DFT results

[RPBE on rescaled rev-vdW-DF2 geometries] one chlorine atom incorporated substitutionally on the silicon sublattice of TiSi₂ (C54 phase) 0.5 Å below the Si/Ti-terminated (131) surface, a < b < c setting, Cl relaxes off-site (remark: the same calculation in rev-vdW-DF2 missed its lab check on pure metals; metastable, as the impurity lies lower away from the site): substitution energy (Cl taken from gaseous HCl minus ½ H2, Si returned to solid Si) = 0.65 eV, segregation energy (from the like site 4.6 Å deep, negative if this site is favored) = -1.64 eV
[r2SCAN with HSE06 band edges] sapphire (alumina), copper replacing aluminum, optimal growth conditions for doping, Cu at -0.47 eV and Al at -6.62 eV on a chemical-potential scale where the pure elements are 0 (remark: not checked against measurements): formation energy with Fermi level at valence band top (charge +2) = -0.62 eV, formation energy with Fermi level at valence band top (charge +1) = -0.04 eV, formation energy with Fermi level at valence band top (charge 0) = 1.00 eV, formation energy with Fermi level at valence band top (charge -1) = 4.21 eV, formation energy with Fermi level at valence band top (charge -2) = 9.37 eV, formation energy with Fermi level in mid gap = 0.16 eV
[r2SCAN meta-GGA] interstitial O₂ in a-InGaZnO with In:Ga:Zn = 5:1:6, at a site beside a void where it rests at charge 0 as a triplet O2 molecule, with O bonded to Zn at 2.33 Å, and O bonded to In at 2.56 Å (remark: a learned potential made the glass; not checked against measurements, and a related check on crystals missed; one site in one model): transition level below conduction band (0/-2) = 0.27 eV
[r2SCAN+rVV10//rev-vdW-DF2] reaction Co(Me-amd)* → Co(CH3NC(CH3)NCH2)* + H* on Co(0001), Me-amd: N,N'-dimethylacetamidinate (remark: the same calculation in rev-vdW-DF2 missed its lab check): activation barrier from the adsorbed reactant = 0.57 eV
[r2SCAN meta-GGA] calcium platinum germanide CaPt₂Ge₂ [P4/nmm], after r2SCAN structural relaxation: product ρλ of resistivity and mean free path (constant mean free path, along a) = 9.54 ×10⁻¹⁶ Ω m², product ρλ of resistivity and mean free path (constant mean free path, along c) = 85.8 ×10⁻¹⁶ Ω m², product ρλ of resistivity and mean free path (constant mean free path, from the conductivity's mean over directions) = 13.6 ×10⁻¹⁶ Ω m²
[r2SCAN molecular dynamics] bare Si(100) p(2x2) slab with tilted dimers, one impact of a neutral 12 eV He atom, projectile launched perpendicular to the surface, aimed to miss top-layer silicon by 1.79 Å and silicon 1.4 Å deep by 0.84 Å, 0 K substrate, depths taken from the highest host atom, negative above it (remark: one trajectory, not a mean): kinetic energy of the slab (at 88.7 fs) = 1.32 eV
[DFT (PBEsol)] aluminum, helium hopping between interstitial positions, path: the lowest for long-range travel (remark: a rival form or path lies close; this method missed its lab check): lowest principal value of the saddle's elastic dipole less the ground state's orientation average (positive if it expands the crystal) = -1.3 eV, middle principal value of the saddle's elastic dipole less the ground state's orientation average (positive if it expands the crystal) = 2.6 eV, highest principal value of the saddle's elastic dipole less the ground state's orientation average (positive if it expands the crystal) = 2.6 eV
[ωB97M-V//ωB97X-D3(BJ)] the gas-phase ion-pair formation e⁻ + SnMe2(NH2) → SnMe(NH2)⁺ + CH3⁻ + e⁻ (remark: not checked against measurements): thermochemical threshold energy at 0 K = 9.19 eV
[PBE0-D3(BJ)//ωB97X-D3(BJ)] gas-phase dissociative ionization e⁻ + Mo(cod)(CO)4 → Mo(cod)(CO)3 + CO⁺ + 2 e⁻, cod: 1,5-cyclooctadiene (remark: not checked against measurements): thermochemical threshold energy at 0 K = 15.61 eV
[DD-RSH-CAM] β-gallium oxide [C2/m], iron replacing gallium, 4i lattice site, nearest-neighbour shell of 6 O atoms, mean separation 2.00 Å (remark: less sure for a partly filled d or f shell; the host's gap may be too wide; this method missed its lab check): transition level above valence band (+2/0) = 1.33 eV, transition level below conduction band (+2/0) = 4.42 eV, transition level above valence band (0/-1) = 5.25 eV, transition level below conduction band (0/-1) = 0.50 eV; vs experiment: Ga2O3 (β, C2/m): defect level below the conduction band 0.8 eV (for Fe, deep acceptor, mainly on octahedral Ga(II) site), defect level below the conduction band 0.8 eV (single crystal, for Fe, acceptor, Fe on Ga site, E2 electron trap, approximate)
[r2SCAN ΔSCF] amorphous Ga-Zn oxide (Ga:Zn = 2:1), nearest metal to an H on metal at an O vacancy holding one H (charge -1; with two electrons trapped on metals) (remark: not checked against measurements; a learned potential made the glass; without the cell's charged background, about 0.2 eV higher per unit of positive charge; most sites are probably less stable than at charge +1): core-level Ga 2p binding-energy shift (relative to its element's mean in the defect-free film, mean over 4 sites where that is Ga) = -0.40 eV, core-level Ga 2p binding-energy shift (relative to its element's mean in the defect-free film, lowest of 4 sites where that is Ga) = -0.83 eV, core-level Ga 2p binding-energy shift (relative to its element's mean in the defect-free film, highest of 4 sites where that is Ga) = 0.01 eV
[r2SCAN+rVV10 with PBEsol's Born charges and ε∞] rutile-type TiO₂ with 4 substitutional Al on the Ti sublattice and 2 vacancies on the O sublattice per 8-formula-unit cell, lowest-energy configuration found, relaxed to zero stress, space group P1, ideal rutile axes with a ≤ b, single domain at 0 K and constant strain (remark: this method missed its lab check; the rutile cell is probably only metastable; undoped rutile TiO2 comes out much too soft): mean static permittivity = 23.3, static permittivity along a = 25.1, static permittivity along b = 26.1, static permittivity along c = 18.6
[ωB97M-V/SMD//B3LYP-D4 with no outer waters] aqueous [Co(OH)2(H2O)4]⁺, octahedral, singlet: HOMO energy = -10.299 eV, LUMO energy (may be a diffuse state) = 0.057 eV, continuum solvation energy = -339.8 kJ/mol, dipole moment (about the center of mass) = 2.47 D
[LAK on r2SCAN geometries] non-crystalline In-Ga oxide of metal composition In:Ga = 1:5, O atom (bonded to 1 In and 3 Ga at 1.93 to 2.11 Å), non-defective cell, melt-quench realization 2 (remark: such values missed their lab check; a learned potential made the glass): quadrupole coupling C_Q of ¹⁷O = 1.51 MHz
[r2SCAN meta-GGA] amorphous InGaZnO₄, O atom (bonded to 1 In, 1 Ga and 1 Zn; 3.32 Å from the defect) at an O vacancy (charge +2; the missing O was bonded to 1 In, 2 Ga and 1 Zn; nearest metals Ga at 2.3 Å, In at 2.4 Å, Ga at 2.5 Å, Ga at 2.8 Å and Zn at 2.9 Å) (remark: not checked against measurements; a learned potential made the glass; without the cell's charged background, about 0.2 eV higher per unit of positive charge; with the core hole its sign may differ): initial-state O 1s binding-energy shift (relative to its element's mean in the defect-free film) = 0.10 eV, initial-state O 1s binding-energy shift (relative to the same atom without the defect) = 0.23 eV
[PBEsol ΔSCF on r2SCAN+rVV10 geometries] gaseous pyrrolidine, C atom (bonded to 2 H and 2 C; one of 2 alike), isolated, in vacuum: core-level C 1s binding energy (from the vacuum level, calibrated to one measured line) = 290.53 eV, core-level C 1s binding-energy shift (relative to C bonded to 4 H in gaseous CH4) = -0.31 eV
[ωB97M-V/C-PCM//B3LYP-D4] HF₂⁻-mediated Si–N bond scission in aqueous solution at a Si(NH₂)-NH vertex of the Si₄(NH)₆ cage (silicon nitride cluster model, H on the other vertices), associative pathway, 3 additional explicit waters, etchant concentration 1 mol/L (remark: this method missed its lab check; ωB97M-V's Si-N barriers are far below those from measured etch rates): Gibbs energy barrier at 25 °C (largest rise from the reactants or any minimum reached first) = 59.2 kJ/mol, log10 of the Eyring rate per bond in s⁻¹ (25 °C, 1 mol/L of etchant) = 2.4
[HSE06 on r2SCAN geometries] non-crystalline In-Ga oxide of metal composition In:Ga = 2:1, O atom (bonded to 1 In and 2 Ga; 3.30 Å from the defect) at an O vacancy holding one H (charge -1; as H on metal; the missing O was bonded to 2 In and 1 Ga; nearest metals In at 1.4 Å, In at 1.9 Å, Ga at 2.2 Å, In at 3.4 Å and In at 3.4 Å) (remark: such values missed their lab check; a learned potential made the glass; metals trap two of the electrons, and in HSE06 such forms are almost never as stable as charge +1): quadrupole coupling C_Q of ¹⁷O = 5.28 MHz
[r2SCAN+rVV10] Hf(NMe2)4 adsorbed on fluorinated monoclinic HfO2(-111), with 18.3 F per nm², associative (non-dissociative) adsorption at 0.76 nm⁻² (remark: the surface is metastable, as it has a lower form; a bond of the surface opens): deformation energy of the surface = 2.33 eV, deformation energy of the adsorbate = 2.29 eV, interaction energy of the deformed adsorbate and surface = -7.15 eV, nonlocal dispersion term of the adsorption energy = -0.94 eV
[HSE06-D3(BJ)//r2SCAN+rVV10 with a ωB97M-V cluster correction] F/α-cristobalite SiO₂(101) at a coverage of 4.9 nm⁻², etch step (*O)2SiF2 + ClF3(g) → (*O)SiF3 + *OClF2 (ClF3 breaking the Si-O back bond; once the site has reacted with 1 HF), A_cell = 1.63 nm² (remark: r2SCAN+rVV10 missed its lab check on barriers; a lower path may exist; other bonds change too): reverse barrier = 0.81 eV
[HSE06 hybrid DFT] Hf₀.₅Zr₀.₅O₂:Sm (Pca2₁, 18.8% cation-site substitution, 4.69% of O sites vacant for charge balance), fully relaxed, single Hf₁₃Zr₁₃Sm₆O₆₁ SQS (remark: not checked against measurements; the polar phase is strongly distorted; a more distorted form of the stress-free polar phase is lower; 4f levels left out): calculated band gap (counting any defect levels) = 5.4 eV
[r2SCAN molecular dynamics] silicon carbide [F4̄3m], C recoil, PKA coordinated by 4 Si, 184-atom supercell, 0 K, recoil about 3° off [100] and 52° from the direction to a bonded neighbor, impact parameter 0.2 Å with the C atom 4.3 Å ahead, single trajectory, PKA energy 18.8 eV: time of the highest potential energy = 60.2 fs, distance of the struck atom from its site (at the highest potential energy) = 3.29 Å, closest C-C approach in the cell = 1.27 Å, closest C-Si approach in the cell = 1.54 Å, closest Si-Si approach in the cell = 2.33 Å
[RPBE//rev-vdW-DF2] H atom transfer from adsorbed SiHOH to the Si-terminated (112) surface of tetragonal MoSi₂, leaving SiOH*: activation barrier from the adsorbed reactant = 0.72 eV
[DD-RSH-CAM] indium arsenide, tantalum replacing indium (remark: this method missed its lab check on levels): zero phonon line (hole capture at charge +1) = 0.33 eV, relaxation energy (hole capture at charge +1) = 0.15 eV, mean phonon energy (hole capture at charge +1) = 25 meV, lower bound on the Huang Rhys factor (hole capture at charge +1) = 5.9, classical barrier to nonradiative capture (hole capture at charge +1) = 0.06 eV